According to PET-MAD-S 1.6 (machine-learned potential), BaMgAu2Ga (I-4m2) (remark: doubtful: it relaxed to a cell whose proportions differ from the given one's by over 8%; without LO-TO splitting) has a highest optical phonon frequency at Γ of 238 cm⁻¹.
At the PET-MAD-S 1.6 (machine-learned potential) level, monoclinic In1 La1 Te3 Zn1 (P2₁/m) (remark: without LO-TO splitting) shows a highest optical phonon frequency at Γ of 183 cm⁻¹.
At the GGA-PBEsol level, monoclinic SrPt<sub>2</sub>InSb (P2<sub>1</sub>/m) (remark: without LO-TO splitting) shows a highest optical phonon frequency at Γ of 189 cm⁻¹.
According to PET-OMat-S (machine-learned potential), HfZrCoAs (P21/m) (remark: without LO-TO splitting) has a highest optical phonon frequency at Γ of 240 cm⁻¹.
At the GGA-PBEsol level, triclinic Pt<sub>2</sub>Au<sub>2</sub>Cu<sub>3</sub> (P-1) (remark: doubtful: it relaxed to a cell whose proportions differ from the given one's by over 8%; without LO-TO splitting) shows a highest optical phonon frequency at Γ of 222 cm⁻¹.
According to MACE-MPA-0 (machine-learned potential), tetragonal SrCuGa<sub>2</sub>Al (I-4m2) (remark: without LO-TO splitting) has a highest optical phonon frequency at Γ of 249 cm⁻¹.
At the MACE-MPA-0 (machine-learned potential) level, VWAl (P3m1) (remark: without LO-TO splitting) shows a highest optical phonon frequency at Γ of 320 cm⁻¹.
At the PET-OMat-S (machine-learned potential) level, hexagonal MgCuSb (P6<sub>3</sub>mc) (remark: without LO-TO splitting) shows a highest optical phonon frequency at Γ of 220 cm⁻¹.
At the PET-OMat-S (machine-learned potential) level, monoclinic CaMnF<sub>6</sub> (C2/m) (remark: without LO-TO splitting) shows a highest optical phonon frequency at Γ of 598 cm⁻¹.
According to r²SCAN, rhombohedral CsRbO (R3m) (remark: doubtful: it relaxed to a cell whose proportions differ from the given one's by over 8%; without LO-TO splitting) has a highest optical phonon frequency at Γ of 257 cm⁻¹.
According to GGA-PBEsol, hexagonal In<sub>3</sub>P<sub>2</sub>As (P6<sub>3</sub>mc) (remark: without LO-TO splitting) has a highest optical phonon frequency at Γ of 326 cm⁻¹.
At the GGA-PBEsol level, rhombohedral VTa<sub>2</sub>NbC<sub>4</sub> (R-3m) (remark: without LO-TO splitting) shows a highest optical phonon frequency at Γ of 694 cm⁻¹.
According to GGA-PBEsol, tetragonal Ba<sub>2</sub>Cu<sub>3</sub>BiO<sub>6</sub> (P4/mmm) (remark: without LO-TO splitting) has a highest optical phonon frequency at Γ of 645 cm⁻¹.
At the MACE-MPA-0 (machine-learned potential) level, monoclinic Bi<sub>5</sub>Sb<sub>7</sub> (Cm) (remark: without LO-TO splitting) shows a highest optical phonon frequency at Γ of 144 cm⁻¹.
According to GGA-PBEsol, hexagonal BaCu<sub>2</sub>Si (P6<sub>3</sub>/mmc) (remark: without LO-TO splitting) has a highest optical phonon frequency at Γ of 328 cm⁻¹.
At the PET-OMat-S (machine-learned potential) level, orthorhombic RhCoCuAl<sub>3</sub> (Amm2) (remark: without LO-TO splitting) shows a highest optical phonon frequency at Γ of 344 cm⁻¹.
According to GGA-PBEsol, tetragonal SrLaSi<sub>4</sub> (I-4m2) (remark: without LO-TO splitting) has a highest optical phonon frequency at Γ of 454 cm⁻¹.
According to GGA-PBEsol, hexagonal Sc<sub>3</sub>O (P6<sub>3</sub>22) (remark: without LO-TO splitting) has a highest optical phonon frequency at Γ of 363 cm⁻¹.
At the PET-OMat-S (machine-learned potential) level, monoclinic Pd<sub>3</sub>Au<sub>2</sub>AgSn<sub>6</sub> (C2/m) (remark: without LO-TO splitting) shows a highest optical phonon frequency at Γ of 180 cm⁻¹.
At the GGA-PBEsol level, MnIrCoAl (F-43m) (remark: without LO-TO splitting) shows a highest optical phonon frequency at Γ of 338 cm⁻¹.
According to PET-OMat-S (machine-learned potential), tetragonal CaCo<sub>2</sub>Si<sub>2</sub>N (I4/mmm) (remark: without LO-TO splitting) has a highest optical phonon frequency at Γ of 937 cm⁻¹.
At the GGA-PBEsol level, orthorhombic MnPt<sub>3</sub>Cu (Cmcm) (remark: not the ground state; without LO-TO splitting) shows a highest optical phonon frequency at Γ of 259 cm⁻¹.
At the GGA-PBEsol level, cubic CsKSiH<sub>6</sub> (F-43m) (remark: without LO-TO splitting) shows a highest optical phonon frequency at Γ of 1742 cm⁻¹.
According to GGA-PBEsol, hexagonal LaIrSb (P-62m) (remark: without LO-TO splitting) has a highest optical phonon frequency at Γ of 173 cm⁻¹.
According to MACE-MPA-0 (machine-learned potential), rhombohedral HgAsP (R3m) (remark: without LO-TO splitting) has a highest optical phonon frequency at Γ of 331 cm⁻¹.
According to GGA-PBEsol, monoclinic In<sub>2</sub>AlF<sub>6</sub> (C2/m) (remark: without LO-TO splitting) has a highest optical phonon frequency at Γ of 587 cm⁻¹.
At the GGA-PBEsol level, rhombohedral Fe<sub>4</sub>Ni<sub>3</sub> (R3m) (remark: without LO-TO splitting) shows a highest optical phonon frequency at Γ of 334 cm⁻¹.
According to GGA-PBEsol, tetragonal Ta<sub>5</sub>Cu<sub>4</sub>Ge<sub>4</sub> (I4/m) (remark: without LO-TO splitting) has a highest optical phonon frequency at Γ of 289 cm⁻¹.
According to PET-OMAD-S (machine-learned potential), tetragonal AgCu<sub>3</sub> (P4/nmm) (remark: without LO-TO splitting) has a highest optical phonon frequency at Γ of 246 cm⁻¹.
According to MEAM (force field), tetragonal Co<sub>8</sub>Cu (I4/mmm) (remark: without LO-TO splitting) has a highest optical phonon frequency at Γ of 252 cm⁻¹.
At the GGA-PBEsol level, monoclinic Cs<sub>2</sub>Cd<sub>2</sub>OSe<sub>2</sub> (C2/m) (remark: without LO-TO splitting) shows a highest optical phonon frequency at Γ of 550 cm⁻¹.
According to PET-OMat-S (machine-learned potential), tetragonal MnNi<sub>2</sub>Zn (I4/mmm) (remark: without LO-TO splitting) has a highest optical phonon frequency at Γ of 262 cm⁻¹.